Calculated properties

CsCeGeSe4 in P2_1, monoclinic by HSE06 => calculated least direct gap 2.63 eV
KNaSe3 in Cmc21 by HSE06 => calculated least direct gap 1.78 eV, calculated band gap with spin-orbit coupling 1.59 eV